HSE06 on r²SCAN geometries predicts that an O atom (of a hydroxyl; neighbours In at 2.18 Å (which has 5 O), In at 2.20 Å (5 O), Zn at 2.45 Å (4 O); H at 0.990 Å; 0.99 Å from the defect) at an O vacancy holding two H (charge +2; as one H on metal and a hydroxyl; the missing O was bonded to 2 In and 2 Ga; nearest metals Ga at 1.8 Å, In at 2.0 Å, Ga at 2.4 Å, In at 2.6 Å and In at 3.7 Å) in a-InGaZnO4 (cooling rate 270 K/ps) (remark: such values missed their lab check; a learned potential made the glass) has a ¹⁷O C_Q of -5.02 MHz and an asymmetry parameter η of the electric field gradient tensor of 0.30.